Computed values

r2SCAN-D4//ωB97X-D3(BJ) gives gaseous MoF3(NH2) (name: amidotrifluoromolybdenum) (remark: not checked against measurements) a vertical ionization energy of 8.36 eV, an adiabatic ionization energy of 7.89 eV, a vertical electron affinity of 0.38 eV, an adiabatic electron affinity of 1.41 eV and an anion vertical detachment energy of 2.27 eV.
ωB97M-V//ωB97X-D3(BJ) predicts that gaseous InMe(iPr) (name: isopropyl(methyl)indium) (remark: not checked against measurements) has a vertical ionization energy of 6.64 eV, an adiabatic ionization energy of 5.70 eV, a vertical electron affinity of 0.89 eV, an adiabatic electron affinity of 1.28 eV and an anion vertical detachment energy of 1.48 eV.
ωB97M-V//ωB97X-D3(BJ) predicts that gaseous (SiF3)2O (name: hexafluorodisiloxane) has a vertical ionization energy of 14.41 eV and an adiabatic ionization energy of 13.14 eV.
r2SCAN-D4//ωB97X-D3(BJ) gives gaseous Y(MeCp) (name: (methylcyclopentadienyl)yttrium) (remark: not checked against measurements; a ground state's spin is unsure) a vertical ionization energy of 5.07 eV, an adiabatic ionization energy of 5.01 eV, a vertical electron affinity of 0.81 eV and an adiabatic electron affinity of 0.89 eV.
CCSD(T)//ωB97X-D3(BJ) gives gaseous Ti(OtBu) (name: (tert-butoxo)titanium) (remark: not checked against measurements; a ground state's spin is unsure; spin-contaminated) a vertical ionization energy of 6.06 eV, an adiabatic ionization energy (the cation is rearranged) of 6.19 eV, a vertical electron affinity of 0.52 eV and an adiabatic electron affinity of 0.75 eV.
ωB97M-V//ωB97X-D3(BJ) predicts that gaseous CuCl(NMe3) (name: chloro(trimethylamine)copper) (remark: not checked against measurements; the double hybrid and the other functionals disagree) has a vertical ionization energy of 8.62 eV and an adiabatic ionization energy of 8.52 eV.
CCSD(T)//ωB97X-D3(BJ) gives gaseous TeO(OH) (name: hydroxooxotellurium) (remark: not checked against measurements) a vertical ionization energy of 8.62 eV, an adiabatic ionization energy of 8.60 eV, a vertical electron affinity of 1.41 eV, an adiabatic electron affinity of 1.71 eV and an anion vertical detachment energy of 1.82 eV.
PBE0-D3(BJ)//ωB97X-D3(BJ) gives gaseous Sb(NH2)3 (name: triamidoantimony) (remark: not checked against measurements) a vertical ionization energy of 8.56 eV and an adiabatic ionization energy of 7.97 eV.
B2GP-PLYP-D3(BJ)//ωB97X-D3(BJ) gives gaseous TiMeF3 (name: trifluoro(methyl)titanium) (remark: not checked against measurements) a vertical ionization energy of 11.15 eV, an adiabatic ionization energy of 10.22 eV, a vertical electron affinity of 0.44 eV, an adiabatic electron affinity of 1.25 eV and an anion vertical detachment energy of 1.96 eV.
PBE0-D3(BJ)//ωB97X-D3(BJ) predicts that gaseous BiF5 (name: bismuth pentafluoride) (remark: not checked against measurements) has a vertical ionization energy of 14.60 eV, an adiabatic ionization energy of 13.46 eV, a vertical electron affinity of 3.80 eV, an adiabatic electron affinity of 4.76 eV and an anion vertical detachment energy of 5.44 eV.
B2GP-PLYP-D3(BJ)//ωB97X-D3(BJ) gives gaseous AlH(nPr) (name: hydrido(propyl)aluminium) (remark: not checked against measurements) a vertical ionization energy of 7.12 eV, a vertical electron affinity of 0.50 eV, an adiabatic electron affinity of 0.89 eV and an anion vertical detachment energy of 1.16 eV.
r2SCAN-D4//ωB97X-D3(BJ) predicts that gaseous Hhfac (name: hexafluoroacetylacetone (enol)) (remark: this method's mean absolute error is over its lab check's limit) has a vertical ionization energy of 10.47 eV and an adiabatic electron affinity of 1.83 eV.
r2SCAN-D4//ωB97X-D3(BJ) gives gaseous LaCl3(AsH3) (name: (arsine)trichlorolanthanum) (remark: not checked against measurements) a vertical ionization energy of 9.89 eV, an adiabatic ionization energy of 8.95 eV, a vertical electron affinity of 0.67 eV, an adiabatic electron affinity of 1.17 eV and an anion vertical detachment energy of 1.48 eV.
ωB97M-V//ωB97X-D3(BJ) gives gaseous BCl3(NCMe) (name: (acetonitrile)trichloroboron) (remark: not checked against measurements) a vertical ionization energy of 10.05 eV, an adiabatic ionization energy of 9.56 eV, an adiabatic electron affinity of 1.30 eV and an anion vertical detachment energy of 3.08 eV.
ωB97M-V//ωB97X-D3(BJ) gives gaseous NbMe (name: methylniobium) (remark: not checked against measurements) a vertical ionization energy of 6.67 eV, an adiabatic ionization energy of 6.60 eV and a vertical electron affinity of 0.65 eV.
r2SCAN-D4//ωB97X-D3(BJ) gives gaseous V(NH2) (name: amidovanadium) (remark: not checked against measurements) a vertical ionization energy of 6.71 eV, an adiabatic ionization energy of 6.69 eV, a vertical electron affinity of 0.37 eV, an adiabatic electron affinity of 0.38 eV and an anion vertical detachment energy of 0.40 eV.
ωB97M-V//ωB97X-D3(BJ) predicts that gaseous BOCl (name: chlorooxoboron) (remark: not checked against measurements) has a vertical ionization energy of 12.67 eV, an adiabatic ionization energy of 12.32 eV, an adiabatic electron affinity of 0.11 eV and an anion vertical detachment energy of 1.76 eV.
ωB97M-V//ωB97X-D3(BJ) predicts that gaseous Ga(O)H (name: hydridooxogallium) (remark: not checked against measurements) has a vertical ionization energy of 9.96 eV, an adiabatic ionization energy of 9.73 eV, an adiabatic electron affinity of 0.74 eV and an anion vertical detachment energy of 1.71 eV.
PBE0-D3(BJ)//ωB97X-D3(BJ) predicts that gaseous RuI(CO) (name: carbonyliodoruthenium) (remark: not checked against measurements; a ground state's spin is unsure) has a vertical ionization energy of 8.49 eV, an adiabatic ionization energy of 8.10 eV and an adiabatic electron affinity of 2.60 eV.
PBE0-D3(BJ)//ωB97X-D3(BJ) gives gaseous GaMe(OSiMe3) (name: methyl(trimethylsiloxo)gallium) (remark: not checked against measurements) a vertical ionization energy of 7.47 eV, an adiabatic ionization energy of 6.29 eV, a vertical electron affinity of 1.01 eV, an adiabatic electron affinity of 1.48 eV and an anion vertical detachment energy of 1.83 eV.
r2SCAN-D4//ωB97X-D3(BJ) predicts that gaseous Si(OMe)4 (name: tetramethoxysilane) (remark: not checked against measurements) has a vertical ionization energy of 9.40 eV and an adiabatic ionization energy of 9.02 eV.
B2GP-PLYP-D3(BJ)//ωB97X-D3(BJ) predicts that gaseous TiF2(NMe2)2 (name: bis(dimethylamido)difluorotitanium) (remark: not checked against measurements) has a vertical ionization energy of 8.44 eV, an adiabatic electron affinity of 0.60 eV and an anion vertical detachment energy of 1.14 eV.
ωB97M-V//ωB97X-D3(BJ) gives gaseous B2Br4 (name: diboron tetrabromide) a vertical ionization energy of 10.08 eV and an adiabatic ionization energy of 9.55 eV.
r2SCAN-D4//ωB97X-D3(BJ) gives gaseous IrCp(NMe3) (name: (cyclopentadienyl)(trimethylamine)iridium) (remark: not checked against measurements; an electronic state is unsure) a vertical ionization energy of 5.57 eV.